Simulation summary

When Sr<sub>2</sub>HfPbO<sub>6</sub> (Fm-3m) is calculated with MACE-MPA-0+D3(BJ) (machine-learned potential), the longitudinal sound speed in the polycrystalline material is 5.783 km s⁻¹, the v<sub>t</sub> (polycrystal) is 3.216 km s⁻¹ and the Debye temperature derived from elastic moduli is 436.1 K.